Calculated properties

Formula	Case	Theory	Remark	Harmonic vibrational frequency (intensity-weighted average) [cm⁻¹]
low-cristobalite SiO₂(101) (NH₂ coverage: 4.9 nm⁻²)	band of the rock of CH3 bonded to C (mixed with the C-C stretch of CH3 bonded to C; the 2nd highest in wavenumber of 3 such; 3 modes per cell) at the reacting site after the step N-H* + Hf(NEtMe)4 → N-Hf(NEtMe)3* + HNEtMe, 1.6 nm² cell	r²SCAN+rVV10	such values missed their lab check in r2SCAN+rVV10; one of several forms of this termination; the product may have lower forms	1072